DFT results

We ran ωB97X-D3(BJ) on the reactant complex of the gas-phase abstraction Ni(acac)2 + NH2 → Ni(CH3C(O)CHC(CH2)O)(acac) + NH3 (quartet; acac: acetylacetonate) and found that its C-H distance (bond that the reaction breaks) is 1.10 Å, its C-H Mayer bond order (bond that the reaction breaks) is 0.96, its N-H distance (bond that the reaction forms) is 4.66 Å and its N-H Mayer bond order (bond that the reaction forms) is 0.00. When the gas-phase reaction of IrCl3 with CH4 giving the oxidative-addition product IrH(CH3)Cl3 is calculated with ωB97X-D3(BJ) (remark: a species has a lower, rearranged form), the C-H distance (broken bond, in the product) is 2.98 Å, the C-H Mayer bond order (broken bond, in the product) is 0.00, the Ir-C distance (new bond in the product) is 1.99 Å, the Ir-C Mayer bond order (new bond in the product) is 1.02, the Ir-H distance (new bond in the product) is 1.54 Å and the Ir-H Mayer bond order (new bond in the product) is 0.91.